Simulation summary

KCrS2 [R-3m] (u: 2.2, j: 0.43, bands: r2scan, kelvin: 600) was studied in r²SCAN+DMFT on the frontier bands at 600 K with U = 2.2 eV and J = 0.43 eV, where its instantaneous local moment √⟨m_z²⟩ from DMFT for the frontier bands equals 2.98 μ_B. Within r²SCAN+DMFT on the frontier bands at 600 K, orthorhombic SmVO3 (remark: 4f moments left out) is found to have an instantaneous local moment √⟨m_z²⟩ from DMFT for the frontier bands of 1.99 μ_B. GdVO3 [Pnma] was studied in r²SCAN+DMFT on the frontier bands at 600 K, where its instantaneous local moment √⟨m_z²⟩ from DMFT for the frontier bands equals 1.99 μ_B. Within r²SCAN+DMFT on the frontier bands at 600 K, rhombohedral CaVO2 (calcium vanadium oxide) [R-3m] is found to have an instantaneous local moment √⟨m_z²⟩ from DMFT for the frontier bands of 2.97 μ_B.